Simulation summary

* rhombohedral SiAsSe3 (No. 148): r2SCAN with the gap of HSE06, with independent particles film's extinction coefficient k at 365 nm 1.88, film's refractive index n at 365 nm 3.91
* Ag2Pb2Te2Se (R-3m): r2SCAN+rVV10 with the gap of HSE06, with independent particles film's extinction coefficient k at 365 nm 3.51, film's refractive index n at 365 nm 2.95
* hexagonal GaMgY (No. 194): r2SCAN, with independent particles film's extinction coefficient k at 365 nm 2.63, film's refractive index n at 365 nm 2.85
* trigonal Al3CuOs (No. 156): r2SCAN, with independent particles film's extinction coefficient k at 365 nm 1.98, film's refractive index n at 365 nm 2.32
* cubic ZnNi2Hf (No. 225): r2SCAN, with independent particles film's extinction coefficient k at 365 nm 2.19, film's refractive index n at 365 nm 2.99
* tetragonal BiCo2TaScSb (No. 82): r2SCAN with the gap of HSE06, with independent particles film's extinction coefficient k at 365 nm 3.00, film's refractive index n at 365 nm 3.49
* rhombohedral Rh3Ni2O8 (No. 166): r2SCAN+U, with independent particles film's extinction coefficient k at 365 nm 0.65, film's refractive index n at 365 nm 2.99
* Ta5W8Cu (P4/mmm): r2SCAN, with independent particles film's extinction coefficient k at 365 nm 2.88, film's refractive index n at 365 nm 3.09
* tetragonal gadolinium copper oxide (Gd2CuO4) (No. 139): r2SCAN+U with the gap of HSE06, with independent particles film's extinction coefficient k at 365 nm 0.35, film's refractive index n at 365 nm 2.73
* orthorhombic GaVSi (No. 63): r2SCAN+D4, with independent particles film's extinction coefficient k at 365 nm 2.41, film's refractive index n at 365 nm 3.66
* hexagonal Ti2ZrO3 (No. 189): r2SCAN+U, with independent particles film's extinction coefficient k at 365 nm 2.21, film's refractive index n at 365 nm 2.06
* monoclinic PtNi4Ta2 (No. 12): r2SCAN, with independent particles film's extinction coefficient k at 365 nm 3.59, film's refractive index n at 365 nm 3.36